| Compound | System | Functional | Remark | Result |
|---|---|---|---|---|
| hydrogenated amorphous SiCN with 39 atomic percent hydrogen (simulated as Si36N22C28H54) | reaction Si-CH3 + CH3OH → Si-OCH3 + CH4 of one molecule with one Si-CH3 bond, one bond chosen for a low TS, 1.87 Å long, coordination 2 N + 2 C at the attacked Si and 3 H + 1 Si at the leaving C, angles to the bond at that C 109°, 110°, 114° | transition-state theory on r2SCAN+rVV10 | not checked against measurements; the glass is a bond-switching model; no tunnelling or back reaction | common logarithm of the preexponential factor A in s⁻¹ (T = 900 °C, zero-point contribution included) 13.6 |
| Si27C18O45H54 model of organosilicate glass (SiCOH) with a methyl-to-silicon ratio of 2:3 | reaction Si-O + H2S → Si-SH + H-O of one molecule with one Si-O bond, one typical bond, r = 1.63 Å, θ(Si–O–Si) = 148°, nearest neighbors of attacked Si: 3 O and 1 C, of leaving O: 2 Si | transition-state theory on r2SCAN+rVV10 | not checked against measurements; the glass is a bond-switching model; rough, as the saddle's unstable mode wasn't resolved; no tunnelling or back reaction | common logarithm of the preexponential factor A in s⁻¹ (T = 25 °C, zero-point contribution included) 11.6; decadic logarithm of the rate coefficient in s⁻¹ for a molecule in the site neighbouring the bond at 400 °C -3.7; lg r at 400 °C (reaction frequency r per bond in s⁻¹, gas uptake equilibrated at 1 bar) -11.0; common logarithm of the preexponential factor A in s⁻¹ (T = 400 °C, zero-point contribution included) 11.5; decadic logarithm of the rate coefficient in s⁻¹ for a molecule in the site neighbouring the bond at 900 °C 2.7; lg r at 900 °C (reaction frequency r per bond in s⁻¹, gas uptake equilibrated at 1 bar) -4.2 |